Computed values

formula	symmetry	system	theory	result
Ni3Sn4 (100)	C2/m	top layer half a layer of Ni, then Sn	r2SCAN	vertical relaxation of surface nickel (negative towards the centre of the slab) -0.35 Å
La2SiO4Se (001)	Pbcm	top layer half a layer of LaSe, then O	r2SCAN	vertical relaxation of surface lanthanum (negative towards the centre of the slab) -0.28 Å; vertical relaxation of surface selenium (negative towards the centre of the slab) 0.03 Å
VWO4	Cmmm	(010) surface, ending in O over VWO2	r2SCAN	vertical relaxation of surface oxygen (negative towards the centre of the slab) 0.00 Å
TaNb11	Immm	(011) surface, ending in half a plane of Nb over Nb, Nb, Nb, Nb, Nb and Ta	r2SCAN	vertical relaxation of surface niobium (negative towards the centre of the slab) -0.40 Å
CaFeOSe	Cmc21	(010) surface, ending in Ca over Se	r2SCAN	vertical relaxation of surface calcium (negative towards the centre of the slab) -0.27 Å
FeAlF5 (110)	Immm	top layer half a layer of F, then F and FeAlF2	r2SCAN+U	vertical relaxation of surface fluorine (negative towards the centre of the slab) -0.26 Å
maricite-type AgMgVO4 (101)	-	top layer O (out of Ag2VO), then 2 O, Ag2V (out of Ag2VO) and V	r2SCAN	vertical relaxation of surface oxygen (negative towards the centre of the slab) -0.14 Å
WMo3 (010)	Cmcm	top layer WMo3, then WMo3	r2SCAN	vertical relaxation of surface tungsten (negative towards the centre of the slab) -0.11 Å; vertical relaxation of surface molybdenum (negative towards the centre of the slab) -0.08 Å
Hf2Ta2C3 (100)	C2/m	top layer half a layer of C, then HfTa	r2SCAN	vertical relaxation of surface carbon (negative towards the centre of the slab) -0.18 Å
TlCu2S2 (101)	I4/mmm	top layer S, then Cu	r2SCAN	vertical relaxation of surface sulfur (negative towards the centre of the slab) 0.11 Å
AgSCN	C2/c	(10-1) surface, ending in S over C	r2SCAN	vertical relaxation of surface sulfur (negative towards the centre of the slab) 0.06 Å
Sn3IrS8 (0001)	R-3m	top layer S, then 3 S	r2SCAN+rVV10	vertical relaxation of surface sulfur (negative towards the centre of the slab) -0.01 Å
BeSiSb2 (110)	I-42d	top layer Sb, then BeSi	r2SCAN+rVV10	vertical relaxation of surface antimony (negative towards the centre of the slab) 0.10 Å
Mn2FeAl3 (100)	P4/mmm	top layer half a layer of Mn2Fe, then 3 Al	r2SCAN	vertical relaxation of surface manganese (negative towards the centre of the slab) -0.04 Å; vertical relaxation of surface iron (negative towards the centre of the slab) -0.26 Å
Ag3(NO3)2(N3)	Cmc2_1	(110) facet, top layer O, then O, N (out of AgNO), AgO (out of AgNO) and AgNO2	r2SCAN	vertical relaxation of surface oxygen (negative towards the centre of the slab) 0.00 Å
Pr3WO6(BO3)	P6_3	(11-20) facet, top layer Pr, then Pr and 2 O	r2SCAN	vertical relaxation of surface praseodymium (negative towards the centre of the slab) -0.34 Å
beta-zinc pyrovanadate (010)	C2/m	top layer Zn, then 2 O	r2SCAN	vertical relaxation of surface zinc (negative towards the centre of the slab) -0.33 Å
CuAuSn (001)	I4/mmm	top layer Sn, then Au	r2SCAN	vertical relaxation of surface tin (negative towards the centre of the slab) 0.03 Å
Eu2Rh5B4 (111)	Fmmm	top layer half a layer of Rh, then Eu	r2SCAN	vertical relaxation of surface rhodium (negative towards the centre of the slab) -0.10 Å
zinc monoxide (10-10)	-	top layer ZnO, then ZnO	r2SCAN	vertical relaxation of surface zinc (negative towards the centre of the slab) -0.34 Å; vertical relaxation of surface oxygen (negative towards the centre of the slab) -0.02 Å
thulium pentaphosphide (10-1)	P2_1/m	top layer P, then TmP2	r2SCAN	vertical relaxation of surface phosphorus (negative towards the centre of the slab) 0.22 Å
YSc2Mg6 (10-10)	P6/mmm	top layer ScMg2, then YMg2	r2SCAN	vertical relaxation of surface scandium (negative towards the centre of the slab) -0.17 Å; vertical relaxation of surface magnesium (negative towards the centre of the slab) 0.07 Å
iron(II) orthogermanate (001)	I4_1/a	top layer half a layer of Fe2O4, then Ge, Fe2O4 and Ge	r2SCAN+U	vertical relaxation of surface oxygen (negative towards the centre of the slab) 0.10 Å; vertical relaxation of surface iron (negative towards the centre of the slab) -0.32 Å
Rb2LiDyBr6	Fm-3m	(100) surface, ending in half a plane of Rb2Br2 over LiDyBr4	r2SCAN+rVV10	vertical relaxation of surface rubidium (negative towards the centre of the slab) -0.50 Å; vertical relaxation of surface bromine (negative towards the centre of the slab) 0.12 Å